{"compound": "interstitial nitrogen just below the silicon-terminated (10-12) surface of TaSi₂", "system": "the most weakly bound atom of an adsorbed layer of 4.9 N atoms/nm² (5 per cell), with the others left on the surface, most stable site 2.15 to 4.3 Å deep", "method": "rev-vdW-DF2", "maximum host-atom displacement induced by all N atoms in the cell [Å]": 1.06, "substrate deformation energy per supercell caused by all its N atoms [eV]": 3.71}
{"compound": "Al3Ti", "space_group": "I4/mmm", "system": "free-standing 1.83 nm thick (101) film, D022 structure, 21 atomic layers, both faces Al-terminated and cut 0.87 Å above the next Al layer, 300 K, current along [1-1-1]", "method": "PBEsol on rescaled r2SCAN geometries", "remark": "not checked against measurements", "ballistic conductance per unit width at E − EF = -0.2 eV [G₀/nm]": 11.7, "ballistic conductance per unit width at E − EF = -0.1 eV [G₀/nm]": 10.8, "ballistic conductance per unit width at E − EF = +0.1 eV [G₀/nm]": 8.28, "ballistic conductance per unit width at E − EF = +0.2 eV [G₀/nm]": 7.07}